At the DD-RSH-CAM level, BaCaAsH (P63mc) (on the lattice of BaCaPH) shows a theoretical lowest direct bandgap of 2.707 eV.
According to HSE, PdCs₂F₆ (Fm-3m) has a theoretical lowest direct bandgap of 4.491 eV.